Computed values

When a native silicon interstitial (Siᵢ) in MoSi₂ (molybdenum disilicide) (I4/mmm, tetragonal) is calculated with DFT-r2SCAN (remark: this method missed its lab check on diffusion in compounds; may not be converged with the cell's size), the E_a for diffusion in the a–b plane, formation energy included, stoichiometric material at 300 °C is 5.43 eV. We ran DFT-r2SCAN on tungsten-on-silicon-site plus silicon monovacancy pair in WSi₂ (tungsten disilicide) (I4/mmm, tetragonal) (remark: this method missed its lab check on diffusion in compounds; a lower path may exist; uses lower magnetic states in which it wasn't relaxed; may not be converged with the cell's size) and found that its activation enthalpy for diffusion parallel to c, ΔH_f + ΔH_m, at stoichiometry and 300 °C is 8.88 eV.